{"formula": "migration of the complex of substitutional W and a vacancy on Rh sites along the Σ3 (111) symmetric tilt grain boundary about [1-10] in CsCl-structured RhAl", "xc": "RPBE", "remark": "not checked against measurements", "point-defect segregation energy from bulk RhAl (negative if exothermic) [eV]": -0.73}